| Formula | Symmetry | Theory | Hole mass (harmonic mean over directions) [m_e] |
|---|---|---|---|
| C₁₈H₈S₄ | P2₁/c | SCC-DFTB+LJ (tight binding) | 3.653 |